DFT results

- BiSb3Te6 (Pm), sheet, 2 layers: PBE+D3(BJ) electron affinity 4.33 eV
- wurtzite-derived zinc silicon nitride (100), slab thickness = 13.1 Å: PBEsol electron affinity 3.52 eV
- ordered InTe0.5Se0.5 (R3m, #160), nanosheet, N = 2 layers: PBE+D3 (remark: doubtful) electron affinity 3.87 eV
- trilithium bismuthide (10-11) (P6_3/mmc, #194), slab thickness = 11.2 Å: PBEsol electron affinity 2.70 eV
- lithium borocarbide (11-20) (P6_3/mmc, #194), slab thickness = 4.1 Å: PBE electron affinity 3.52 eV
- rocksalt tin monotelluride (001) (Fm-3m, #225), slab thickness = 12.8 Å: SCAN electron affinity 3.67 eV; vs measured: SnTe (cubic, Fm-3m): electron affinity 4.5 eV (298 K)
- MgHgSe2 (R3m), (11-20) surface, 8.6 Å film: r²SCAN+D3(BJ) electron affinity 4.33 eV
- LiBeAs (100) (P4/nmm, #129), slab thickness = 11.3 Å: SCAN electron affinity 2.82 eV
- ordered PbS0.8Se0.2 (010) (C2/m, #12), slab thickness = 6.4 Å: rSCAN electron affinity 4.32 eV
- MoSi3C4 (11-20) (P3m1, #156), slab thickness = 6.2 Å: PBE electron affinity 4.79 eV
- chalcopyrite CuInSe2 (I-42d), (110) surface, 4.1 Å film: HSE06 electron affinity 3.68 eV; vs measured: CuInSe2 (chalcopyrite, I-42d): electron affinity 4.58 eV (300 K)
- wurtzite BP (P63mc), (10-10) surface, 13.8 Å film: PBE+D4 electron affinity 4.49 eV
- rubidium fluorosulfite (001) (P2_1/m, #11), slab thickness = 13.6 Å: PBE+D3(BJ) electron affinity 2.19 eV
- orthorhombic lanthanum gallium oxide (001) (Pnma, #62), slab thickness = 8.3 Å: PBEsol electron affinity 3.36 eV
- aluminium antimonide (110), slab thickness = 8.8 Å: PW91 electron affinity 3.86 eV; vs measured: electron affinity 3.6 eV (single crystal, (110) face, 300 K)
- ordered PbSe0.2Te0.8 (110) (I4/mmm, #139), slab thickness = 6.4 Å: PBE electron affinity 3.23 eV
- chalcopyrite AIS (110) (I-42d, #122), slab thickness = 6.3 Å: HSE06@PBE electron affinity 4.08 eV
- dreyerite (bismuth orthovanadate), (110)-oriented surface, slab thickness = 7.7 Å: PBEsol electron affinity 5.28 eV
- Bi5SbTe9 (Cm), sheet, 1 layer: PBE0@PBE electron affinity 3.83 eV
- LiNbO3-type zinc metagermanate (11-20) (R3c, #161), slab thickness = 7.6 Å: PBE+D3 electron affinity 5.73 eV
- ordered MoS1.5Se0.5 (P2/m, #10), nanosheet, 1-layer-thick film: PBE+D3(BJ) (remark: doubtful) electron affinity 3.80 eV
- gallium(III) phosphide (110), slab thickness = 15.4 Å: WC electron affinity 4.28 eV; vs measured: electron affinity 3.45 eV (single crystal, (110) face, cleaved surface, approximate preliminary value, photoemission)
- strontium dihydride, (001) surface slab, approx. thickness 14 Å, F instead of the outermost H: PBEsol electron affinity 1.13 eV
- wurtzite lithium chloride (11-20), slab thickness = 13.7 Å: r2SCAN electron affinity 1.37 eV